Within PBEsol, UIr3B2 (uranium iridium boride) (P6/mmm) (under uniaxial strain of +1.5% in the [0001] direction, other dimensions fixed) is found to have a mean distance to the nearest neighbour of 2.375 Å, a shortest distance from U to its first shell of neighbours of 3.112 Å and a longest distance from U to its first shell of neighbours of 3.190 Å.
Within r2SCAN, Rb2I3BrF2 (I4mm) (in the unit cell of Cs2I3BrF2) is found to have a mean distance to the nearest neighbour of 2.613 Å and a mean distance from the Rb site to its 4 nearest neighbours of 3.111 Å.
Within r2SCAN, CaCdAl4Ge2 (R-3m) (on the lattice of CaCuAl4Ge2) is found to have a mean distance to the nearest neighbour of 2.575 Å and a mean distance from the Cd site to its 8 nearest neighbours of 2.596 Å.
Within r²SCAN+D3(BJ), In2Cu2O2SSe (P4mm) (in the unit cell of Cu2Bi2O2SSe) is found to have a mean distance to the nearest neighbour of 2.286 Å and a mean distance from the In site to its 4 nearest neighbours of 2.190 Å.